Simulation summary

With DFT-r2SCAN, we obtain for Y6SbAs2P3 (space group C2/m) a mean Bader charge (Y) of 1.83 e, a mean Bader charge (Sb) of -1.65 e, a mean Bader charge (As) of -1.82 e and a mean Bader charge (P) of -1.89 e.
Calculations on WCrB2 (space group #119) with DFT-r2SCAN yield a mean Bader charge (W) of 0.78 e, a mean Bader charge (Cr) of 0.90 e and a mean Bader charge (B) of -0.84 e.